First-principles data

An O atom (bonded to 2 In and 1 Ga; 3.41 Å from the defect) at an O vacancy holding one H (charge -1; as H on metal; the missing O was bonded to 1 In, 1 Ga and 1 Zn; nearest metals Ga at 1.4 Å, In at 1.7 Å, Zn at 2.2 Å, Zn at 3.3 Å and In at 3.5 Å) in am-InGaZnO$_{4}$ was studied in r²SCAN (remark: such values missed their lab check; a learned potential made the glass; metals trap two of the electrons, and in HSE06 such forms are almost never as stable as charge +1), where its NQCC C_Q for ¹⁷O equals 3.87 MHz and its quadrupole asymmetry parameter η equals 0.60.